Simulation summary

- hydroxylated monoclinic HfO2(-111), with 2.3 terminal OH and 2.3 bridging OH per nm², surface Hf atom (bonded to 7 O; 1.8 Å below the adsorbate-free surface's top heavy atom) beside intact adsorbed AlMeCl2, coverage 0.76 per nm²: HSE06 ΔSCF on r2SCAN+rVV10 geometries (remark: its lab check passed, but had no case like this; a bond of the surface opens; less sure for a transition metal in a compound) core-level Hf 4f7/2 binding-energy shift (relative to the substrate's own line) 0.16 eV